Formula; System; Method; Remark; Segregation energy relative to a substitutional site in bulk MoSi2 (negative = favorable segregation) [eV]
Al substitution for Mo at the (114)[1-10] symmetric tilt GB in C11b-type MoSi2; substituting on the most open Mo site, one solute atom per 0.81 nm²; r2SCAN; not checked against measurements; -1.80